{"compound": "MoWSe₂Te₂", "space_group": "#187", "method": "r²SCAN+rVV10", "computed direct band gap [eV]": 0.450}